Calculated properties

[r²SCAN molecular dynamics] Sb2Te3, recoiling Te atom, tetradymite structure, bonded to 3 Sb, 140-atom cell at 0 K, at r2SCAN+rVV10's lattice, kicked about 3° off [10-10], 64° from pointing at a bonded neighbour, on a line that passes 1.8 Å from the Sb atom 4.9 Å ahead: maximum kinetic energy of any atom other than the PKA at a recoil energy of 6.91 eV = 0.7 eV, maximum kinetic energy of any atom other than the PKA at a recoil energy of 7.57 eV = 0.9 eV, maximum kinetic energy of any atom other than the PKA at a recoil energy of 8.29 eV = 1.0 eV
[r²SCAN with a full core hole] a-InGaZnO (In:Ga:Zn = 4:2:3), O atom (of a hydroxyl; neighbours Zn at 1.98 Å (which has 4 O), In at 2.17 Å (5 O), In at 2.58 Å (5 O); H at 0.982 Å; 0.98 Å from the defect) at interstitial H (charge +1; as a hydroxyl; nearest metals Zn at 2.5 Å, In at 2.6 Å, In at 2.9 Å, In at 3.1 Å and Ga at 3.2 Å), convolved with a 1 eV broadening function, energies calibrated on the observed peak of ZnO (remark: not checked against measurements; a learned potential made the glass): O K-edge absorption cross section at the 1st of 2 peaks = 0.79 Mb, O K-edge XANES peak height (absolute cross section, 2nd of 2 peaks) = 1.48 Mb
[r²SCAN] substitutional Ga on the Si site near the interface of SiO2 on the polar faces of Al0.25Ga0.75N, 5.8 Å into amorphous SiO2 from interface 2 (N face, (000-1), of Al0.25Ga0.75N), site bonded to 4 O (remark: one site in one model; one charge is only metastable; includes a wider rearrangement of the stack; involves a charge at which the stack's own anions bond to each other; the same calculation in HSE06 missed its lab check): Fermi level position above the Al0.25Ga0.75N VBM where the stable charge state changes between +1 and 0 = -0.07 eV
[optB88-vdW//rev-vdW-DF2] the reaction SiClN(CH3)2* → SiN(CH3)2* + Cl* on Co/Si-terminated CoSi2(110) (remark: not checked against measurements): reaction energy E_rxn, non-interacting separate adsorbates = -0.20 eV
[optB88-vdW//rev-vdW-DF2] the reaction SiH3Cl* → SiH3* + Cl* on Si-terminated IrSi(011) (axes b < a < c) precovered with 5.1 F per nm², 1.57 nm² cell (remark: the same calculation in rev-vdW-DF2 missed its lab check on clean surfaces' barriers; it may split as it lands): reaction barrier measured from the adsorbed reactant = 1.78 eV
[PBEsol on HSE06 geometries] wurtzite GaN (P63mc), Mo on Ga's site, charge +1, spin 1, about C3v symmetry, nucleus: N with 4 Ga at 1.94 to 1.95 Å, 4.98 Å from the atom with the most spin, mean of 3 alike: ¹⁴N isotropic hyperfine coupling constant = 1.06 MHz, nitrogen-14 anisotropic hyperfine parameter (A∥ − a)/2 = 0.14 MHz, CQ(¹⁴N) = 0.17 MHz, integrated spin magnetization in the atom's Voronoi volume = 0.005 electrons
[r²SCAN+rVV10] α-cristobalite SiO2(101) slab bearing 4.9 single silanols (≡Si-OH) per square nanometer of surface, loss peak (mostly the O-H stretch of hydrogen-bonded OH bonded to Si) in the infrared difference spectrum (after less before, reacting groups only, field normal to the surface, 20 cm-1 line width) of the step Ga-O-H* + HfCl4 → Ga-O-HfCl3* + HCl (earlier: GaMe3 binds at O-H and loses Me as CH4, then H2O replaces the grafted group's Me with OH, releasing CH4 (twice)), slab model with a cell area of 1.6 nm² (remark: such values missed their lab check in r2SCAN+rVV10; the product may have lower forms): wave number (harmonic) = 3551 cm-1
[optB86b-vdW on r²SCAN geometries] ZrSi2 (zirconium disilicide) (Cmcm), Ru dopant on a Si site, lowest of the nonequivalent sites, elemental-reference or zero-vacancy-energy bounds for the rich limits, equilibrium with other compounds disregarded (remark: not checked against measurements): defect formation energy of dissolved Ru, Zr-rich chemical potentials, bulk Ru reference = -0.23 eV, defect formation energy of dissolved Ru, Si-rich chemical potentials, bulk Ru reference = 0.77 eV
[LAK on r²SCAN geometries] amorphous In-Zn oxide (In:Zn = 2:1), In atom (neighbours O at 2.00, 2.13, 2.15, 2.17 and 2.17 Å; nearest metal Zn at 2.98 Å; 4.38 Å from the defect) at an O vacancy holding one H (charge 0; as H on metal; the missing O was bonded to 3 In; nearest metals In at 2.1 Å, In at 2.2 Å, In at 2.8 Å, In at 2.9 Å and In at 3.5 Å) (remark: not checked against measurements; a learned potential made the glass; the structure isn't a minimum in HSE06; the isotropic part lacks core polarization; this form is never the stable one in HSE06): isotropic ¹¹⁵In HFCC = -39.0 MHz, smallest-magnitude eigenvalue of the In-115 hyperfine matrix = -37.6 MHz, second-strongest principal hyperfine coupling to the indium-115 nucleus = -38.8 MHz, largest-magnitude principal value of the ¹¹⁵In hyperfine tensor = -40.5 MHz
[GGA-PBEsol] MgAl2O4 (Fd-3m), spinel structure, in tension along [110], other stresses relaxed: true stress at 15% tensile strain = 22.6 GPa
[r²SCAN+rVV10] polar orthorhombic (Pca21) ZrO2, (101) film at -3% biaxial strain, lowest unconstrained path found for polarization reversal in 32 formula units: transition-state cell volume normalized per cation site = 33.86 Å3, calculated VBM–CBM gap (at the transition state) = 4.62 eV
[r²SCAN on HSE06 geometries] alpha-alumina, Ni dopant on an Al site, charge -2, spin 1/2, about C1 symmetry, nucleus: Ni with 4 O at 1.97 to 2.24 Å, part of the defect and with the most spin (remark: transition-metal guests' couplings missed their lab check; the orbital term is left out, and may be large): axial nickel-61 hyperfine coupling constant b (convention A∥ = a + 2b) = -88.3 MHz
[r²SCAN+rVV10//rev-vdW-DF2] HfSi(s) formation via HfBr4(g) + 3 SiH3CH3(g) → HfSi(s) + 2 SiBr2(g) + 3 H2(g) + 3 CH4(g) (remark: this method missed its lab check, putting depositions too far uphill): electronic reaction energy ΔEr = 3.25 eV, reaction free energy ΔG(T = 200 °C, pi = 1 bar for each gas) = 1.02 eV, reaction free energy ΔG(T = 300 °C, pi = 1 bar for each gas) = 0.57 eV, reaction free energy ΔG(T = 400 °C, pi = 1 bar for each gas) = 0.11 eV
[r²SCAN] α-tin monoxide, H in an interstitial position, q = +1, point group C1, approximately Cs (remark: the structure may be metastable in r2SCAN): H–O bond length at the defect = 0.987 angstrom, net integrated spin magnetization = 0 μB
[LAK on r²SCAN geometries] amorphous In-Zn mixed oxide with a molar In-to-Zn ratio of 1:1, O atom (bonded to 2 In and 2 Zn; 3.30 Å from the defect) at an O vacancy (charge +2; the missing O was bonded to 4 In; nearest metals In at 2.6 Å, In at 2.7 Å, In at 2.7 Å, In at 2.8 Å and Zn at 3.4 Å) (remark: such values missed their lab check; a learned potential made the glass; includes a lasting rearrangement of the glass): oxygen-17 quadrupolar coupling C_Q = -3.85 MHz
[HSE] monoclinic hafnium oxide (P21/c), In dopant on a Hf site paired with a N dopant on an O site, charge +1, spin 1/2, on the O site with 3 Hf at a mean 2.08 Å, about C1 symmetry, nucleus: In with 6 O at 2.09 to 2.31 Å, part of the defect, 3.1 Å from the atom with the most spin (remark: the isotropic part lacks core polarization): ¹¹⁵In isotropic hyperfine constant = 1.51 MHz, anisotropic ¹¹⁵In hyperfine interaction constant b (A∥ = a + 2b) = 0.45 MHz
[r²SCAN+rVV10//rev-vdW-DF2] N2H4* → 2 NH2* on CO-precovered Mo(321) (9.0 CO/nm²), periodic surface cell of 1.11 square nanometres (remark: the same calculation in rev-vdW-DF2 missed its lab check on clean surfaces' barriers; the layer rearranges into a lower form than its reference; the layer has a lower arrangement that the search missed; counts from the reactant's rearranged layer; the search may have missed a lower arrangement of the layer): reaction barrier measured from the adsorbed reactant = 0.51 eV
[transition-state theory on rev-vdW-DF2 with r²SCAN+rVV10's prefactor] isolated F adatom on the bare NiAl(110) surface (remark: the same calculation in r2SCAN+rVV10 missed its lab check on barriers; only a scale, as the barrier is under 3 kT): rate constant k_hop(100 °C) per path, easiest direction = 1.5e+11 s⁻¹, rate constant k_hop(250 °C) per path, easiest direction = 3.3e+11 s⁻¹, rate constant k_hop(400 °C) per path, easiest direction = 5.2e+11 s⁻¹
[RPBE//r²SCAN+rVV10] initially bare Ir(100), after adsorbing 10.2 Br per nm², removal of one surface atom as IrBr3(g), 1.18 nm² cell (remark: not checked against measurements; an upper bound): energy required for removal at the least strongly held site found, any ligands being taken from the surface = 0.23 eV
[one-shot HSE06 on r²SCAN+rVV10 orbitals and geometries] free-standing (0001) film of hexagonal La2O3, space group P-3m1, 6 cation layers thick, bare (2×2) cell, 1 Al_La per 53 Å², dopants in the cation layer beneath the outermost one, indexed on a 3.9 × 3.9 × 6.1 Å cell (remark: the same calculation in r2SCAN+rVV10 missed its lab check): Al segregation energy ΔE_seg (mid-film reference, negative when energetically preferred) = -0.153 eV per Al
[harmonic transition-state theory on RPBE//rev-vdW-DF2] reaction cyclo[C(CH3)(SiCl3)CHCHCHCH]* → (MeCp)* + SiCl3* on Sc/Si-terminated ScSi(010) (axes c < a < b) (remark: the path may rise further; the barrier may be far too high, as the path may not begin at the reactant's lowest pose; only an estimate, as no saddle converged): log10 kb (s⁻¹ per site, unit coverages) at 300 °C = -17.2, common logarithm of the reaction probability per molecule striking the surface from the gas at 300 °C = -9.3
[PBEsol on r²SCAN geometries] excess Mg atom in non-crystalline Zn2SiO4, charge state q = +2, arithmetic mean over cells (remark: not checked against measurements; a learned potential made the glass): energy barrier to migrate 10 Å from the most stable site = 1.88 eV
[LAK on r²SCAN geometries] amorphous In-Ga-Zn oxide (In:Ga:Zn = 2:1:2), O atom (bonded to 1 In, 1 Ga and 1 Zn at 1.81 to 2.11 Å), defect-free, quenched sample 6 (remark: such values missed their lab check; a learned potential made the glass): oxygen-17 quadrupolar coupling C_Q = 4.23 MHz
[r²SCAN] a-InGaZnO (In:Ga:Zn = 2:3:1), O atom (bonded to 3 In and 1 Ga; 2.74 Å from the defect) at an O vacancy (charge 0; the missing O was bonded to 2 In and 2 Ga; nearest metals Ga at 1.7 Å, In at 1.9 Å, Ga at 2.6 Å, In at 2.7 Å and Ga at 3.6 Å) (remark: not checked against measurements; a learned potential made the glass; with the core hole its sign may differ): initial-state O 1s core-level shift (CLS) from the mean O binding energy in the defect-free film = 0.15 eV, defect-induced initial-state shift in the O 1s binding energy of the same atom = 0.19 eV